Calculated properties

Calculations on a free-standing HfO<sub>2</sub> slab (parent phase: polar orthorhombic Pca21, orientation: (011), cation layers: 8) (P ∥ c, 3 H<sub>2</sub>O(ads) per face, 37 Å² cell) with r2SCAN+rVV10 (remark: not checked against measurements) yield a polar displacement ratio u<sub>mid</sub>/u<sub>bulk</sub> (mid-film component along u<sub>bulk</sub>) of 68 %, an in-plane cation–anion polar displacement magnitude δ<sub>∥</sub> at the film center of 0.205 angstrom and a polar displacement of cations relative to anions at the film center, toward the positive surface of 0.073 angstrom.
With r2SCAN+rVV10, we obtain for a free-standing ZrO<sub>2</sub> slab (parent phase: polar orthorhombic Pca21, orientation: (001), cation layers: 6) (polar along c, 1 N_O (positive face) and 1 F_O (negative face) per 27 Å² surface cell) (remark: not checked against measurements) a polar displacement ratio u<sub>mid</sub>/u<sub>bulk</sub> (mid-film component along u<sub>bulk</sub>) of 109 %, an in-plane cation–anion polar displacement magnitude δ<sub>∥</sub> at the film center of 0.013 angstrom and a polar displacement of cations relative to anions at the film center, toward the positive surface of 0.316 angstrom.
With r2SCAN+rVV10, we obtain for a free-standing (110) film of 16 cation layers cut from polar orthorhombic (Pca21) Hf0.5Zr0.5O2 (polar axis c, Hf and Zr in alternate planes, bare) (remark: not checked against measurements) a polar displacement ratio u<sub>mid</sub>/u<sub>bulk</sub> (mid-film component along u<sub>bulk</sub>) of 100 %, an in-plane cation–anion polar displacement magnitude δ<sub>∥</sub> at the film center of 0.289 angstrom and a magnitude of the out-of-plane cation off-centering relative to the anions at the slab center of 0.000 angstrom.
With r2SCAN+rVV10, we obtain for a free-standing (10-10) film of 6 cation layers cut from wurtzite (P63mc) AlN (2×1 cell, with 2 H2O taken up on each face per 31 Å² cell) (remark: not checked against measurements) a polar displacement ratio u<sub>mid</sub>/u<sub>bulk</sub> (mid-film component along u<sub>bulk</sub>) of 100 %, an in-plane cation–anion polar displacement magnitude δ<sub>∥</sub> at the film center of 0.588 angstrom and a magnitude of the out-of-plane cation off-centering relative to the anions at the slab center of 0.000 angstrom.